## monoclinic HfO2 (space group P21/c), Ag on Hf's site, charge +2, spin 1/2, about C1 symmetry, nucleus: O with 1 Ag at 2.02 Å and 2 Hf at 2.16 to 2.22 Å, 2.63 Å from the atom with the most spin
DD-PBE0 on HSE06 geometries results
isotropic ¹⁷O HFCC: -7.15 MHz
¹⁷O anisotropic hfi parameter (A∥ − a)/2: -7.35 MHz
nuclear quadrupole coupling constant of ¹⁷O: -11.5 MHz
∫(ρ↑ − ρ↓) dV over the atom's Voronoi cell: 0.042 electrons

## monoclinic ZrO2 (space group P21/c), Ru on Zr's site, charge -3, spin 1/2, about C1 symmetry, nucleus: O with 1 Ru at 1.98 Å and 2 Zr at 1.98 to 2.08 Å, 1.98 Å from the atom with the most spin
DD-PBE0 on HSE06 geometries results
remark: this charge is never the stable one
isotropic ¹⁷O HFCC: -1.57 MHz
¹⁷O anisotropic hfi parameter (A∥ − a)/2: -9.45 MHz
nuclear quadrupole coupling constant of ¹⁷O: -2.13 MHz
∫(ρ↑ − ρ↓) dV over the atom's Voronoi cell: 0.062 electrons

## alpha-alumina, Mg-La pair (Mg_Al–La_Al), charge 0, spin 1/2, about C1 symmetry, nucleus: O with 3 Al at 1.86 to 1.97 Å, 1 O at 2.12 Å and 1 Mg at 2.27 Å, with the most spin
r²SCAN on HSE06 geometries results
remark: in a test radical the isotropic part was over 25% off the all-electron value
isotropic ¹⁷O HFCC: -78.8 MHz
¹⁷O anisotropic hfi parameter (A∥ − a)/2: -71.7 MHz